DFT results

[mBEEF] Pb2SBr2 in Cmcm, sheet, 1 layer: conduction band minimum below the vacuum level = 3.41 eV
[TASK] chalcopyrite AlLiTe2 (110), thickness t = 11.2 Å: conduction band minimum below the vacuum level = 2.84 eV
[rVV10] CaMgP2Se6 in R3, sheet, 1 layer: conduction band minimum below the vacuum level = 4.25 eV
[EV93] Cs2I3K (11-20) in No. 164, thickness t = 10.5 Å: conduction band minimum below the vacuum level = 1.63 eV
[TASK] BaF6Si (110) in No. 225, thickness t = 12.1 Å: conduction band minimum below the vacuum level = 0.38 eV
[optB88-vdW] KCdAs in P4/nmm, (100) surface, 4.5 Å film: conduction band minimum below the vacuum level = 1.62 eV
[r2SCAN] PtGeTe in Pca21, (010) surface, 12.6 Å film: conduction band minimum below the vacuum level = 5.03 eV
[PBEsol+D3] Be2SeTe in I-42d, (110) surface, 5.7 Å film: conduction band minimum below the vacuum level = 4.36 eV
[HSE06] MgSiPAs, (010) film, about 8 Å thick ({110} on the underlying tetragonal axes): conduction band minimum below the vacuum level = 4.12 eV
[mBEEF] F3Li2Rb (100) in No. 71, thickness t = 3.8 Å: conduction band minimum below the vacuum level = 1.04 eV
[HSEsol] tetragonal GdNbO4 (001), thickness t = 11.0 Å: conduction band minimum below the vacuum level = 3.03 eV
[BLYP+D3(BJ)] AsB5P2Sb2 (11-20) in No. 160, thickness t = 6.9 Å: conduction band minimum below the vacuum level = 4.25 eV
[HSEsol] RbInPo in Cmcm, (001) surface, 13.8 Å film (remark: doubtful: this k-mesh is coarse for a metal): conduction band minimum below the vacuum level = 2.92 eV
[EV93] BaFSbSe2 in No. 14, two-dimensional crystal, 1-layer slab: conduction band minimum below the vacuum level = 3.53 eV
[PBEsol+D3(BJ)] CdBr2, Tl substituting for Cd in a sheet, 1 in 12: conduction band minimum below the vacuum level = 5.70 eV
[r2SCAN+D3(BJ)] Zr2TiSe6 in P-31m, sheet, 1 layer: conduction band minimum below the vacuum level = 5.29 eV